* the reaction HCOOH* → HCO* + OH* on Ru(0001) precovered with 1.3 dmpd per nm², 1.59 nm² cell, dmpd: 2,4-dimethylpentadienyl: rev-vdW-DF2 stretched C-O bond length in the TS geometry (bond breaking) 1.93 angstrom, imaginary frequency of the transition state (magnitude, rigid slab) 297 cm^-1, Bader charge on the adsorbate in the transition state (net) -0.80 e, zero-point energy correction to the forward activation energy -0.04 eV